{"formula": "Cs4AuSe", "sg": "I4_1/amd, #141", "xc": "r2SCAN", "Vzz(Au) [×10²¹ V/m²]": 6.83, "quadrupole asymmetry parameter for gold": 0.00}
{"formula": "RbK2GdTa2O8", "sg": "P-3m1", "xc": "r2SCAN with spin–orbit coupling", "magnetic anisotropy constant K [MJ/m³]": -0.091, "magnetocrystalline anisotropy (MCA) [meV per magnetic atom]": -0.14}
{"formula": "BaSrCa2Rh", "sg": "P4/mmm, #123", "xc": "r2SCAN", "Vzz(Ba) [×10²¹ V/m²]": -1.24, "modulus of the barium nuclear quadrupole coupling e²Qq/h [MHz]": 7.07, "highest Ba NQR frequency [MHz]": 3.53}
{"formula": "SrEuBr4", "sg": "P2/m, #10", "xc": "r2SCAN+U", "Weiss temperature θW [K]": 0.45}
{"formula": "Ba6P3Cl2", "sg": "C2/m, #12", "xc": "r2SCAN+rVV10", "effective mass of electrons [m₀]": 0.67}
{"formula": "Mn3Sn2Ge", "sg": "P6/mmm, #191", "xc": "r2SCAN with spin–orbit coupling", "magnetic anisotropy constant K [MJ/m³]": 0.54, "magnetocrystalline anisotropy (MCA) [meV per magnetic atom]": 0.12, "μ₀H_a [T]": 1.7}
{"formula": "MnGeTe4", "sg": "P2/m, #10", "xc": "r2SCAN with spin–orbit coupling", "magnetic anisotropy constant K [MJ/m³]": 0.93, "magnetocrystalline anisotropy (MCA) [meV per magnetic atom]": 0.95, "μ₀H_a [T]": 11, "dimensionless magnetic hardness (κ)": 5.29, "upper bound on (BH)_max [kJ/m³]": 8}
{"formula": "Ba5Se4S", "sg": "Immm", "case": "interstitial Se, in the growth that favours it most", "xc": "r2SCAN+rVV10 with HSE06 band edges", "formation energy (charge +1, Fermi level at VBM) [eV]": 0.81, "formation energy (charge 0, Fermi level at VBM) [eV]": 0.95, "formation energy (charge -2, Fermi level at VBM) [eV]": 5.87}
{"formula": "Cu2Al2TeS3", "sg": "C2, #5", "case": "Vac_{Te} center", "xc": "DD-RSH-CAM", "(0/2+) defect level above the top of the valence band [eV]": 0.87, "(0/2+) defect level below the bottom of the conduction band [eV]": 2.06, "(-/0) defect level above the top of the valence band [eV]": 2.55, "(-/0) defect level below the bottom of the conduction band [eV]": 0.37}
{"formula": "FeCoRh4Ga2", "sg": "P4/mmm", "xc": "r2SCAN with spin–orbit coupling", "orbital magnetic moment of iron with spins along c [μ_B]": 0.061, "orbital magnetic moment of rhodium with spins along c [μ_B]": 0.021, "orbital magnetic moment of iron with spins along the a axis [μ_B]": 0.059, "orbital magnetic moment of rhodium with spins along the a axis [μ_B]": 0.021}
{"formula": "NbMoRhIr", "sg": "Pmmm, #47", "case": "193Ir Mössbauer spectrum", "xc": "r2SCAN", "QS(Ir) [mm/s]": -0.36, "Vzz(Ir) [×10²¹ V/m²]": -2.25, "quadrupole asymmetry parameter for iridium": 0.52}
{"formula": "Sr5In3", "sg": "I4/mcm, #140", "xc": "r2SCAN", "Re(ε) at 633 nm": -4.9, "ε″(633 nm)": 17}